{"formula": "an extra Sr atom in amorphous SiO2", "case": "charge +2, mean over cells", "xc": "DFT (r2SCAN)", "remark": "a learned potential made the glass", "Bader charge of Sr (at the transition state of migration) [e]": 1.76, "net spin moment (at the transition state of migration) [μB]": 0, "distance from Sr to its nearest atom (at the transition state of migration) [Å]": 2.48, "strain energy of the glass (at the transition state of migration) [eV]": 1.48}
{"formula": "Sr interstitial in carbon-doped oxide (SiCOH) with CH3:Si = 2:3", "case": "charge 0, mean over cells' lowest sites", "xc": "DFT (r2SCAN)", "remark": "the glass is a bond-switching model", "Bader charge of Sr [e]": 1.65, "net spin moment [μB]": 0}
{"formula": "interstitial Sr in amorphous Al2O3", "case": "charge +2, mean over cells' lowest sites", "xc": "DFT (r2SCAN)", "remark": "a learned potential made the glass", "Bader charge of Sr [e]": 1.63, "net spin moment [μB]": 0}
{"formula": "one Sr atom on free-standing monolayer 1H-WS2 with two S vacancies, one in each face and as close as they can be", "case": "where it lands", "xc": "r²SCAN+rVV10", "Bader charge of Sr [e]": 1.52, "Hirshfeld moment of Sr [μB]": 0.00, "net spin moment [μB]": 0, "shortest Sr-S distance [Å]": 3.17, "shortest Sr-W distance [Å]": 3.27}